compound	system	theory	remark	decadic logarithm of the rate in s⁻¹, normalised per bond, with the dissolved molecules in equilibrium with 1 bar of gas at 400 °C	decadic logarithm of the rate in s⁻¹, normalised per bond, with the dissolved molecules in equilibrium with 1 bar of gas at 900 °C
HfSiO4 in non-crystalline form	reaction Si-O + NH3 → Si-NH2 + H-O of one molecule with one Si-O bond, for cleavage of one typical 1.59 Å bond between the Si under attack (bound to 4 O) and the departing O (bound to 1 Si and 1 Hf, bond angle 157°)	transition-state theory on r2SCAN+rVV10	not checked against measurements; a learned potential made the glass; other bonds change too; the search is unsure in glasses with a metal; the attacked bond doesn't fully break; a higher saddle may lie on the way; no tunnelling or back reaction	-10.9	-1.3
Y2Si2O7 in non-crystalline form	reaction Si-O + HF → Si-F + H-O of one molecule with one Si-O bond, for cleavage of an individual 1.57 Å Si–O bond chosen for a low-lying transition state, target Si bearing 4 O, departing O shared by 1 Si and 2 Y at 125° and 140° to that bond	transition-state theory on r2SCAN+rVV10	not checked against measurements; a learned potential made the glass; other bonds change too; the search is unsure in glasses with a metal; the highest of 2 saddles; the attacked bond doesn't fully break; no tunnelling or back reaction	5.4	5.4
Hf2Si2O5N2 in non-crystalline form	reaction Hf-O + H2 → Hf-H + H-O of one molecule with one Hf-O bond, one representative bond, d(Hf–O) = 2.11 Å, attacked Hf bound to 4 O + 2 N, leaving O to 1 Si + 2 Hf, angles to the bond at O = 97°, 100°	transition-state theory on r2SCAN+rVV10	not checked against measurements; a learned potential made the glass; other bonds change too; the search is unsure in glasses with a metal; no tunnelling or back reaction	-13.6	-5.2